Simulation summary

When Ni3PdGeSi3 (Pm) (under uniaxial strain of +1% in the [010] direction) is calculated with PBE, the DOS within ~0.2 eV of EF is 0.332 states/eV per atom, the energy difference ΔE with respect to the unstrained lattice is 0.154 meV per atom and the uniaxial normal stress (compression negative) is 0.386 GPa.
We ran r²SCAN on Cu2In (P-3m1) and found that its DOS within ~0.2 eV of EF is 0.296 states/eV per atom.
We ran r²SCAN on Sr2NaSiCl (P4mm) and found that its DOS within ~0.2 eV of EF is 0.232 states/eV per atom.
When GaSb2P2As (P3m1) (constrained to the GaAl2P2As lattice) is calculated with LDA, the DOS within ~0.2 eV of EF is 0.349 states/eV per atom.
We ran PBE on Ni4PdPtFe2 (Pmmm) and found that its DOS within ~0.2 eV of EF is 0.724 states/eV per atom, its DOS spin polarization near EF is -60.29 % and its maximum spin magnetic moment on a single atom is 3.065 Bohr magnetons.
When a 2D sheet of SnZrTe4 (+0.8% equibiaxial in-plane strain) is calculated with PBEsol, the DOS within ~0.2 eV of EF is 0.324 states/eV per atom, the energy difference ΔE with respect to the unstrained lattice is 0.983 meV per atom and the average in-plane stress (tensile positive) is 0.438 N/m.
We ran rev-vdW-DF2 on HfTe2 (P-3m1) and found that its DOS within ~0.2 eV of EF is 0.247 states/eV per atom and its average vF is 4.146 10⁵ m/s.
We ran PBE+D3(BJ) on SnVS4 (C2/m) and found that its DOS within ~0.2 eV of EF is 0.437 states/eV per atom, its DOS spin polarization near EF is 57.84 % and its maximum spin magnetic moment on a single atom is 0.774 Bohr magnetons.
When α-molybdenum disilicide (I4/mmm) (under biaxial strain of +2% in the (110) plane) is calculated with r²SCAN, the DOS within ~0.2 eV of EF is 0.077 states/eV per atom.
When Cd3Ni4Ge3 (P2/m) (P = 15 GPa) is calculated with PBE, the DOS within ~0.2 eV of EF is 0.314 states/eV per atom.
When MnFeCo3Ni3 (R-3m) is calculated with PBEsol, the DOS within ~0.2 eV of EF is 1.178 states/eV per atom, the DOS spin polarization near EF is -12.00 % and the maximum spin magnetic moment on a single atom is 2.714 Bohr magnetons.
We ran PBEsol on Fe5Co3Ni2 (Cmmm) (+1% biaxial strain in the (001) plane) and found that its DOS within ~0.2 eV of EF is 1.066 states/eV per atom, its DOS spin polarization near EF is -51.66 %, its maximum spin magnetic moment on a single atom is 2.548 Bohr magnetons, its energy difference ΔE with respect to the unstrained lattice is 0.082 meV per atom and its average in-plane stress (σxx + σyy)/2 (tensile > 0) is 0.044 GPa.